{"formula": "gallium nitride GaN", "case": "Fe_Ga-Sc_Ga, charge +1, spin 2, about C1 symmetry, nucleus: Ga with 4 N at 1.92 to 1.97 Å, 3.24 Å from the atom with the most spin", "xc": "PBEsol on HSE06 geometries", "remark": "the isotropic part lacks core polarization", "gallium-69 contact hyperfine constant [MHz]": 16.5, "dipolar hyperfine coupling T(⁶⁹Ga) (A∥ = A_iso + 2T) [MHz]": 2.11}
{"formula": "monoclinic Ga₂O₃", "case": "Si_Ga-Ti_Ga, charge +1, spin 1/2, on the Ga site with 4 O at a mean 1.84 Å and the Ga site with 6 O at a mean 2.00 Å, about Cs symmetry, nucleus: Ga with 6 O at 1.93 to 2.08 Å, 3.07 Å from the atom with the most spin, mean of 2 alike", "xc": "r²SCAN on HSE06 geometries", "remark": "the isotropic part lacks core polarization; in a test radical the isotropic part was over 25% off the all-electron value", "gallium-69 contact hyperfine constant [MHz]": 218, "dipolar hyperfine coupling T(⁶⁹Ga) (A∥ = A_iso + 2T) [MHz]": 1.26}